Computed values

We ran r²SCAN with a full core hole on an O atom (neighbours Ga at 1.88 Å (which has 4 O), Ga at 1.91 Å (4 O), Zn at 1.93 Å (3 O); 2.98 Å from the defect) at an O vacancy (charge +2; the missing O was bonded to 2 Ga and 1 Zn; nearest metals Zn at 2.6 Å, Zn at 3.0 Å, Ga at 3.1 Å, Ga at 3.2 Å and Ga at 3.6 Å) in amorphous gallium-zinc oxide (2:1 Ga:Zn) (1 eV line broadening, absolute energy scale set by the measured peak of ZnO) (remark: not checked against measurements; a learned potential made the glass) and found that its oxygen K-edge photoabsorption cross section at peak 1 of 3 is 1.66 Mb, its X-ray absorption cross-section σ at the 2nd of 3 O K-edge peaks is 0.86 Mb and its absolute height of the 3rd of 3 oxygen K-edge absorption peaks is 0.46 Mb.

When an O atom (neighbours Ga at 1.84 Å (which has 4 O), Ga at 1.88 Å (4 O), Ga at 1.96 Å (5 O)) in amorphous Ga-Zn oxide (Ga:Zn = 1:2) (defect-free, quenched sample 5, 1 eV broadening, energy scale calibrated to ZnO's measured peak) is calculated with r²SCAN with half a core hole (remark: not checked against measurements; a learned potential made the glass), the oxygen K-edge photoabsorption cross section at peak 1 of 3 is 1.23 Mb, the X-ray absorption cross-section σ at the 2nd of 3 O K-edge peaks is 1.25 Mb and the absolute height of the 3rd of 3 oxygen K-edge absorption peaks is 0.67 Mb.

We ran r²SCAN with half a core hole on an O atom (neighbours Ga at 1.82 Å (which has 4 O), Ga at 1.84 Å (4 O), Zn at 2.09 Å (5 O)) in amorphous In-Ga-Zn-O (In:Ga:Zn = 2:3:1) (sample 5, generated by quenching, no defect introduced, smeared by 1 eV, energy axis anchored to the peak position measured for ZnO) (remark: not checked against measurements; a learned potential made the glass) and found that its oxygen K-edge photoabsorption cross section at peak 1 of 5 is 1.09 Mb, its X-ray absorption cross-section σ at the 2nd of 5 O K-edge peaks is 0.99 Mb, its absolute height of the 3rd of 5 oxygen K-edge absorption peaks is 1.05 Mb, its photoabsorption cross-section σ at O K-edge peak 4 of 5 is 0.65 Mb and its photoabsorption cross-section σ at O K-edge peak 5 of 5 is 0.54 Mb.

We ran LAK with a full core hole on r²SCAN geometries on an O atom (neighbours Ga at 1.85 Å (which has 5 O), Ga at 2.02 Å (5 O), In at 2.19 Å (6 O), In at 2.31 Å (6 O)) in amorphous indium-gallium oxide (1:1 In:Ga) (sample 8, generated by quenching, no defect introduced, smeared by 1 eV, energy axis anchored to the peak position measured for ZnO) (remark: not checked against measurements; a learned potential made the glass) and found that its oxygen K-edge photoabsorption cross section at peak 1 of 2 is 1.14 Mb and its X-ray absorption cross-section σ at the 2nd of 2 O K-edge peaks is 0.34 Mb.

We ran LAK with a full core hole on r²SCAN geometries on an O atom (neighbours Ga at 1.87 Å (which has 4 O), In at 2.08 Å (5 O), Zn at 2.08 Å (5 O), In at 2.20 Å (6 O)) in amorphous In-Ga-Zn-O (In:Ga:Zn = 3:2:1) (sample 8, generated by quenching, no defect introduced, smeared by 1 eV, energy axis anchored to the peak position measured for ZnO) (remark: not checked against measurements; a learned potential made the glass) and found that its oxygen K-edge photoabsorption cross section at peak 1 of 2 is 1.16 Mb and its X-ray absorption cross-section σ at the 2nd of 2 O K-edge peaks is 0.45 Mb.

When an O atom (neighbours Zn at 2.04 Å (which has 4 O), In at 2.11 Å (5 O), In at 2.19 Å (5 O), In at 2.33 Å (6 O)) in amorphous indium-zinc oxide (1:2 In:Zn) (sample 2, generated by quenching, no defect introduced, smeared by 1 eV, energy axis anchored to the peak position measured for ZnO) is calculated with r²SCAN with half a core hole (remark: not checked against measurements; a learned potential made the glass), the oxygen K-edge photoabsorption cross section at peak 1 of 2 is 1.01 Mb and the X-ray absorption cross-section σ at the 2nd of 2 O K-edge peaks is 0.89 Mb.

When an O atom (neighbours Zn at 1.88 Å (which has 3 O), Ga at 1.94 Å (4 O), Zn at 2.04 Å (4 O), Zn at 2.22 Å (4 O); 2.75 Å from the defect) at an O vacancy (charge +2; the missing O was bonded to 4 Zn; nearest metals Zn at 2.1 Å, Zn at 2.6 Å, Zn at 2.8 Å, Zn at 2.9 Å and Ga at 3.5 Å) in amorphous In-Ga-Zn-O (In:Ga:Zn = 1:3:6) (1 eV line broadening, absolute energy scale set by the measured peak of ZnO) is calculated with r²SCAN with a full core hole (remark: not checked against measurements; a learned potential made the glass), the oxygen K-edge photoabsorption cross section at peak 1 of 3 is 1.17 Mb, the X-ray absorption cross-section σ at the 2nd of 3 O K-edge peaks is 0.86 Mb and the absolute height of the 3rd of 3 oxygen K-edge absorption peaks is 0.51 Mb.

We ran r²SCAN with a full core hole on an O atom (neighbours Ga at 1.96 Å (which has 4 O), In at 2.19 Å (5 O), In at 2.21 Å (5 O), In at 2.25 Å (5 O); 2.71 Å from the defect) at an O vacancy (charge +2; the missing O was bonded to 2 In, 1 Ga and 1 Zn; nearest metals Ga at 2.1 Å, In at 2.2 Å, In at 2.7 Å, Zn at 2.9 Å and Ga at 3.1 Å) in InGaZnO₄ (amorphous, low density, 4.75 g/cm³) (1 eV line broadening, absolute energy scale set by the measured peak of ZnO) (remark: not checked against measurements; a learned potential made the glass; includes a lasting rearrangement of the glass) and found that its oxygen K-edge photoabsorption cross section at peak 1 of 3 is 1.48 Mb, its X-ray absorption cross-section σ at the 2nd of 3 O K-edge peaks is 0.80 Mb and its absolute height of the 3rd of 3 oxygen K-edge absorption peaks is 0.53 Mb.

When an O atom (neighbours In at 2.08 Å (which has 5 O), Zn at 2.17 Å (4 O), In at 2.17 Å (5 O), In at 2.23 Å (6 O); 2.51 Å from the defect) at an O vacancy (charge 0; the missing O was bonded to 1 In, 1 Ga and 2 Zn; nearest metals Ga at 1.5 Å, Zn at 1.7 Å, Zn at 2.1 Å, In at 2.4 Å and Zn at 3.4 Å) in amorphous In-Ga-Zn-O (In:Ga:Zn = 4:2:3) (1 eV line broadening, absolute energy scale set by the measured peak of ZnO) is calculated with r²SCAN with a full core hole (remark: not checked against measurements; a learned potential made the glass), the oxygen K-edge photoabsorption cross section at peak 1 of 4 is 1.18 Mb, the X-ray absorption cross-section σ at the 2nd of 4 O K-edge peaks is 0.56 Mb, the absolute height of the 3rd of 4 oxygen K-edge absorption peaks is 0.61 Mb and the photoabsorption cross-section σ at O K-edge peak 4 of 4 is 0.61 Mb.

When an O atom (neighbours Ga at 1.81 Å (which has 4 O), Ga at 1.82 Å (4 O), Ga at 1.92 Å (3 O); 3.01 Å from the defect) at an O vacancy (charge 0; the missing O was bonded to 3 Ga; nearest metals Ga at 1.6 Å, Ga at 1.6 Å, Ga at 2.7 Å, Ga at 3.1 Å and Ga at 3.6 Å) in amorphous-phase Ga₂O₃ (1 eV line broadening, absolute energy scale set by the measured peak of ZnO) is calculated with r²SCAN with half a core hole (remark: not checked against measurements; a learned potential made the glass), the oxygen K-edge photoabsorption cross section at peak 1 of 2 is 1.39 Mb and the X-ray absorption cross-section σ at the 2nd of 2 O K-edge peaks is 0.46 Mb.

When an O atom (neighbours Ga at 1.85 Å (which has 4 O), Ga at 1.92 Å (4 O), Ga at 1.94 Å (5 O)) in amorphous indium-gallium oxide (1:2 In:Ga) (sample 6, generated by quenching, no defect introduced, smeared by 1 eV, energy axis anchored to the peak position measured for ZnO) is calculated with r²SCAN with a full core hole (remark: not checked against measurements; a learned potential made the glass), the oxygen K-edge photoabsorption cross section at peak 1 of 4 is 1.08 Mb, the X-ray absorption cross-section σ at the 2nd of 4 O K-edge peaks is 1.16 Mb, the absolute height of the 3rd of 4 oxygen K-edge absorption peaks is 0.61 Mb and the photoabsorption cross-section σ at O K-edge peak 4 of 4 is 0.43 Mb.

When an O atom (neighbours Ga at 1.84 Å (which has 4 O), Ga at 1.88 Å (5 O), Ga at 1.93 Å (5 O)) in amorphous In-Ga-Zn-O (In:Ga:Zn = 1:4:1) (sample 8, generated by quenching, no defect introduced, smeared by 1 eV, energy axis anchored to the peak position measured for ZnO) is calculated with r²SCAN with a full core hole (remark: not checked against measurements; a learned potential made the glass), the oxygen K-edge photoabsorption cross section at peak 1 of 2 is 1.20 Mb and the X-ray absorption cross-section σ at the 2nd of 2 O K-edge peaks is 0.80 Mb.